First-principles data

Dy3GaO6 in Cmc21 / GW (G0W0 from r2SCAN) (remark: 4f levels left out) / calculated lowest direct bandgap: 6.11 eV / quasiparticle weight at the valence band maximum: 0.78 / CBM quasiparticle weight Z: 0.84
Ba2Y2CuPtO8 in Pnma / r2SCAN / calculated lowest direct bandgap: 0.92 eV / calculated band gap including spin-orbit coupling: 0.82 eV
CaCdPH in P63mc / HSE06 / calculated lowest direct bandgap: 2.32 eV / calculated band gap including spin-orbit coupling: 1.87 eV
Th(CO3)2 in C2/c / HSE06 / calculated lowest direct bandgap: 6.55 eV / calculated band gap including spin-orbit coupling: 6.54 eV / calculated direct band gap with SOC: 6.58 eV